GGA-PBEsol gives Hg3S2Se (R3m, No. 160) a calculated band gap of 0.00 eV. HISS gives ordered Mg0.25Hg0.125Zn0.625S (P3m1, No. 156) a calculated band gap of 2.65 eV. mBJ gives CsGaC2S6 (R-3, No. 148) a calculated band gap of 1.52 eV. HISS+SOC predicts that ordered KGa0.5Al0.5O2 (P2/m, No. 10) has a calculated band gap of 6.73 eV. r²SCAN gives ZrPd2O6 (P-31m) (-1% uniaxial strain along [1-100]) a calculated band gap of 1.54 eV. DD-r2SCANH gives K4CdN2 (R-3m, No. 166) a calculated band gap of 1.71 eV. WC predicts that GeSi2 (P3m1, No. 156) (ε_[0001] = -1.2%, uniaxial) has a calculated band gap of 0.36 eV. HSEsol gives CsAgTe (P6_3/mmc, No. 194) a calculated band gap of 1.38 eV. r2SCAN+SOC gives NaMgCuF6 (P312) a calculated band gap of 2.03 eV. MS1 predicts that Ca2PdZnP2 (P-6m2) has a calculated band gap of 0.00 eV. HSE gives ordered Sr0.5Ca0.5AuGa (P-3m1, No. 164) (+1.5% uniaxial deformation along [1-100], cell otherwise fixed) a calculated band gap of 0.00 eV. LDA gives Cs3RbCl4 (Cmmm) a calculated band gap of 4.42 eV.